First-principles data

HSE predicts that Be3ZnTeS3 (R3m) has a volume per atom of 17.5 Å^3/atom.

HSE06+BSE predicts that a 2D form of ordered MoSe<sub>1.5</sub>Te<sub>0.5</sub> (P2/m) (1 layer) has an exciton binding energy (lowest direct state) of 0.482 eV and an excitation energy of the lowest-lying bright excitonic state of 1.439 eV.

PBEsol+DMFT gives the (100) surface plane of CoCrAs<sub>2</sub> (Pmn2<sub>1</sub>) (3.5 Å film) a calculated band gap of 0.00 eV.

GGA-PBEsol gives Nb<sub>2</sub>Co<sub>3</sub>Sn (P6<sub>3</sub>/mmc) an average DOS within approximately ±0.4 eV of the Fermi level of 1.343 states/eV per atom, a polycrystalline shear modulus in the Voigt-Reuss-Hill approximation of 80.45 GPa, a polycrystalline Young's modulus (Hill) of 215.1 GPa, an elastic stiffness constant C<sub>11</sub> of 341.0 GPa, an elastic stiffness constant C<sub>12</sub> of 146.5 GPa and an elastic stiffness constant C<sub>13</sub> of 160.5 GPa.